Simulation summary

compound	theory	remark	harmonic free energy of adsorption at 10 Pa (200 °C) [eV]	harmonic free energy of adsorption at 10 Pa (300 °C) [eV]	harmonic free energy of adsorption at 10 Pa (400 °C) [eV]
BH2OH adsorbed on Ru(0001)	rev-vdW-DF2	this method missed its lab check on binding energies	-0.89	-0.63	-0.37